DFT results

- orthorhombic Zr2VB4 (Immm, no. 71): HSE06 cell volume per atom 11 A^3/atom